Computed values

monoclinic Cs2Zn2AsP (C2/m, #12) was studied in rSCAN (remark: doubtful: it includes the strain energy of another functional's geometry), where its CsZnP–CsZnAs mixing energy (P63/mmc endmembers as reference) equals 1.982 meV per atom.